Computed values

According to PBEsol+DMFT, MnNaO5P [#2] (+3% shear strain between [001] and [010]) has a calculated band-gap energy of 1.3 eV.
At the DFT-PBEsol level, Ba2FeO6Pb [#225] (at 12 GPa) (remark: not the ground state) shows a D(E) averaged from about 0.2 eV below to about 0.2 eV above E_F of 0.288 states/eV per atom, a near-E_F spin polarization of -70.33 % and a maximum site-projected spin moment of 2.532 μ_B.
At the DFT-HSE06 level, Cu2KRb3Sb2 [#6] (-3.6% uniaxial strain along [100], other dimensions held) shows a calculated band-gap energy of 1.8 eV.
At the PET-OMat-S (machine-learned potential) level, WPt4Ir3 [I4/mmm] shows an elastic tensor component C44 of 152.3 GPa, a Hill-averaged Poisson ratio of 0.320, a longitudinal sound velocity v_l (polycrystalline) of 4.568 km/s, a transverse wave speed c_T in a polycrystalline solid of 2.349 km/s and a Debye characteristic temperature from elastic data of 316.1 K.